Q: What does HSE12s give for the (100) surface of MgNiSn2 [Cmmm] (9.2 Å film) (remark: doubtful: it includes the strain energy of another functional's geometry)?
A: The surface energy is 0.8 J/m2.

Task: estimate the HSE06 result for AsN₂SZr₄(112̄0) surface [P6̄m2, hexagonal] (thickness t = 6.8 Å) (remark: doubtful: it includes the strain energy of another functional's geometry).
Answer: surface energy 1.8 J/m2

Q: What does r2SCAN give for PdSc₆Si₂(101̄0) surface [P6̄2m, hexagonal] (thickness t = 18.9 Å)?
A: The surface energy is 1.2 J/m2.

Q: What does PET-MAD-S 1.6 (machine-learned potential) give for AgITe(010) surface [C2/m, monoclinic] (thickness t = 8.4 Å)?
A: The surface energy is 0.3 J/m2.

Q: What does LDA+U give for Ca₂O₄V(010) surface [Pbam, orthorhombic] (thickness t = 9.2 Å) (remark: doubtful: it includes the strain energy of another functional's geometry)?
A: The surface energy is 1.6 J/m2.

Q: What does r2SCAN+rVV10 give for AgRhTi₄(110) surface [P4/mmm, tetragonal] (thickness t = 8.5 Å)?
A: The surface energy is 2.4 J/m2.

Task: estimate the EAM (force field) result for CoCu₅Ni₂(112̄0) surface [R3m, rhombohedral] (thickness t = 6.2 Å).
Answer: surface energy 1.9 J/m2

Q: What does PBEsol give for Ag₅Zr(110) surface [P4/mmm, tetragonal] (thickness t = 8.3 Å)?
A: The surface energy is 1.3 J/m2.

Q: What does r2SCAN+rVV10 give for Au₅Ta(110) surface [C2/m, monoclinic] (thickness t = 11.1 Å)?
A: The surface energy is 1.7 J/m2.

Task: estimate the HSE06 result for the (010) surface of TlCdSb [Pnma] (7.4 Å film) (remark: doubtful: it includes the strain energy of another functional's geometry).
Answer: surface energy 0.3 J/m2

Task: estimate the PET-OMAD-S (machine-learned potential) result for the (100) surface of Ti5WGe2Si2 [Cmmm] (3.5 Å film).
Answer: surface energy 2.0 J/m2

Task: estimate the r2SCAN+SOC result for the (100) surface of AgIn8 [I4/mmm] (9.8 Å film).
Answer: surface energy 0.4 J/m2

Q: What does AM05 give for N₂NbY(100) surface [Pnma, orthorhombic] (thickness t = 11.2 Å) (remark: doubtful: it includes the strain energy of another functional's geometry)?
A: The surface energy is 2.8 J/m2.

Task: estimate the PET-OMat-S (machine-learned potential) result for MnSbTi(100) surface [P4/nmm, tetragonal] (thickness t = 6.1 Å).
Answer: surface energy 1.4 J/m2

Q: What does PET-MAD-S 1.6 (machine-learned potential) give for the (100) surface of CsRbBr2F2 [I4mm] (6.2 Å film)?
A: The surface energy is 0.3 J/m2.

Task: estimate the SevenNet-0 (machine-learned potential) result for Ga₃Ge₂PtSc₂Y(010) surface [Amm2, orthorhombic] (thickness t = 17.8 Å).
Answer: surface energy 0.9 J/m2

Task: estimate the PET-OMat-S (machine-learned potential) result for the (10-10) surface of BaPdAg2 [R-3m] (8.0 Å film) (remark: doubtful: the cells may differ in a second way, such as a distortion that only some of them made, so their differences needn't come from the stated change).
Answer: surface energy 0.6 J/m2

Task: estimate the PBEsol result for Br₄Cl₂Cs₂Po(101) surface [I4/mmm, tetragonal] (thickness t = 18.8 Å).
Answer: surface energy 0.1 J/m2

Task: estimate the r2SCAN+SOC result for BiInTe₂(112̄0) surface [R3m, rhombohedral] (thickness t = 8.8 Å) (remark: doubtful: it includes the strain energy of another functional's geometry).
Answer: surface energy 0.2 J/m2

Q: What does r2SCAN+D3(BJ)-ATM give for α-AlH₄Na(101) surface (thickness t = 4.5 Å)?
A: The surface energy is 0.3 J/m2.

Task: estimate the PET-OMat-S (machine-learned potential) result for Fe₄Hf₅Mn(110) surface [P4/mmm, tetragonal] (thickness t = 8.8 Å).
Answer: surface energy 2.1 J/m2

Q: What does MACE-MPA-0 (machine-learned potential) give for the (110) surface of ZnHfN2 [I-42d] (8.3 Å film)?
A: The surface energy is 1.6 J/m2.

Task: estimate the r2SCAN result for ordered Hf₀.₇₅Zr₀.₂₅C(110) surface [P4/mmm, tetragonal] (thickness t = 6.9 Å).
Answer: surface energy 1.9 J/m2

Task: estimate the HSE06 result for Ag₂AuBa₄(110) surface [C2/m, monoclinic] (thickness t = 13.8 Å) (remark: doubtful: it includes the strain energy of another functional's geometry).
Answer: surface energy 0.5 J/m2